DFT results

Formula, Symmetry, Theory, Result
Hf2Ti2SnS10, "C2/m, monoclinic", PET-MAD-S 1.6+D3(BJ) (machine-learned potential), ΔH_f -1.50 eV/atom
NaO2I, "C2/c, monoclinic", AM05, electron effective mass m* 0.55 m_0